Q: What does transition-state theory on optB88-vdW//r²SCAN+rVV10 give for Mo(CO)6 adsorbed on a full inhibitor layer of butanal (bound by butanal → C4H7O* + ½ H2; 5.6 per nm²) on pristine TiN(100) (1.78 nm² of surface per supercell) (remark: not checked against measurements; with estimated vibrations)?
A: The Arrhenius activation energy for molecular desorption (250 °C) is 0.63 eV, the log10 of the rate coefficient for molecular desorption in s⁻¹ at 150 °C is 8.9, the log10 of the rate coefficient for molecular desorption in s⁻¹ at 250 °C is 10.4 and the log10 of the rate coefficient for molecular desorption in s⁻¹ at 350 °C is 11.3.